a-Si3N4 with an areal density of 4.3 per nm² for NH2 and 4.3 per nm² for NH, reaction N-H* + HfCp(OMe)3 → N-Hf(OMe)3* + CpH (HfCp(OMe)3 = (cyclopentadienyl)trimethoxohafnium), slab cell with a surface area of 1.16 nm² by ωB97M-V//r2SCAN+rVV10 (remark: not checked against measurements; its edge-sharing tetrahedra may be unusually reactive; one patch of a glass that a learned potential made; the slab has a lower form) → reaction energy from the separated reactants to the adsorbed products -1.07 eV, ΔE, separated reactants → separated products -0.40 eV, energy required to desorb the gaseous product 0.67 eV